{"formula": "4H-SiC", "sg": "P63mc", "case": "at 2.5 GPa", "xc": "mTASK", "theoretical Eg [eV]": 3.04, "measured": "SiC (4H, P63mc) at ambient pressure: band gap = 3.26 eV (below 5 K)"}
{"formula": "BaGa3In", "sg": "I4mm", "xc": "DFT-PBEsol", "mean atomic volume [Å3/atom]": 23.8}
{"formula": "LiVTe2", "sg": "P6_3/mmc", "xc": "PET-OMat-S (machine-learned potential)", "K0 [GPa]": 41}
{"formula": "AuCd-type MoPt", "case": "-0.5% uniaxial deformation along [001]", "xc": "MEAM (force field)", "lowest optical phonon frequency at Γ (imaginary shown as negative) [cm^-1]": 82.29}